CuMnO2 (P-1) (at 1.5 GPa) was studied in r²SCANh, where its net moment equals 0.0 μB/atom.
Within DFT (PBE), Fe2CuNi5 (Pmmm) is found to have a net moment of 1.1 μB/atom.
Within PBE+U, AgBa2O6V2 (I4/mmm) is found to have a net moment of 0.0 μB/atom.
BaLaFe2O6 (Fm-3m) was studied in r2SCAN meta-GGA, where its net moment equals 0.8 μB/atom.
Within DFT (PBEsol), Co3Pd (P-6m2) is found to have a net moment of 1.4 μB/atom.
Within DFT (PBE), Ba2CrCuF8 (Fmmm) (+1.5% biaxial strain in the (100) plane) is found to have a net moment of 0.4 μB/atom.
Within r2SCAN meta-GGA, Ba2CoMnO6 (P4/mmm) is found to have a net moment of 0.7 μB/atom.
B2CrFe4Si (I4/mcm) (at 2.5 GPa) was studied in DFT (PBEsol), where its net moment equals 0.7 μB/atom.
TiNbO4 (P-4m2) (at 1.5 GPa) was studied in HSE06 hybrid DFT, where its net moment equals 0.2 μB/atom.
Within DFT (PBE), LiCoSn4 (I4/mcm) is found to have a net moment of 0.0 μB/atom.
Within r2SCAN meta-GGA, Ba2CoH6O6 (P2_1/c) (+1.2% biaxial strain in the (010) plane) is found to have a net moment of 0.2 μB/atom.
As2CoMnSb2 (Pm) (at 8 GPa) was studied in DFT (PBEsol), where its net moment equals 0.1 μB/atom.
V2S5 (Cmmm) (at 1.5 GPa) was studied in DFT-LDA, where its net moment equals 0.0 μB/atom.
MoSe8V2W (P-6m2) was studied in LDA+U, where its net moment equals 0.2 μB/atom.
IrNa4O4 (I4/m) (-3.6% uniaxial strain along [110], other dimensions held) was studied in DFT-LDA, where its net moment equals 0.3 μB/atom.
Co3Fe4Ni (Cmmm) was studied in DFT (PBEsol), where its net moment equals 2.1 μB/atom.